Computed values

Q: What does HSE06 give for Si substituting for As (site 1 of 2) in Ga3NPAs (P3m1) (1 in 8) (remark: doubtful)?
A: The total magnetic moment per cell is 0.500 μ_B and the maximum local spin moment is 0.071 μ_B.

Task: estimate the rVV10 result for BaRhAl6 (P4/mmm).
Answer: density of states within about 0.4 eV of the Fermi energy 0.384 states/eV per atom

Task: estimate the optB86b-vdW+SOC result for tetragonal AsNpTe (P4/nmm, tetragonal).
Answer: magnetic moment per atom 1.05 μB per atom

Task: estimate the r2SCAN result for monoclinic BiSe$_{4}$Tl$_{5}$ (C2/m, monoclinic).
Answer: hole effective mass m$_{h}$* harmonically averaged over directions 0.348 m0